{"formula": "(10-12) Sc4ZrP5 surface", "sg": "P6_3/mmc, hexagonal", "xc": "DFT-PBEsol", "specific surface energy [J/m²]": 1.48}
{"formula": "Sc2SbO2", "sg": "I4/mmm", "case": "(103) surface", "xc": "DFT-r2SCAN", "specific surface energy [J/m²]": 0.84}